alpha-Al2O3 (#167), Cl substituting for O neighboring a H interstitial, charge 0, atom: Cl with 4 Al at 2.14 to 2.38 Å and 7 O at 2.64 to 2.76 Å, part of the defect | HSE06 ΔSCF on r2SCAN geometries (remark: such values missed their lab check, which had only other elements) | core-level Cl 2p binding-energy shift (relative to Cl on O's site at charge +1): -0.55 eV
CrB-type YSi | LAK (remark: not checked against measurements) | product ρλ of resistivity and mean free path (constant mean free path, along a): 59.2 ×10⁻¹⁶ Ω m² | product ρλ of resistivity and mean free path (constant mean free path, along b): 33.7 ×10⁻¹⁶ Ω m² | product ρλ of resistivity and mean free path (constant mean free path, along c): 8.25 ×10⁻¹⁶ Ω m² | product ρλ of resistivity and mean free path (constant mean free path, averaged over directions): 17.9 ×10⁻¹⁶ Ω m²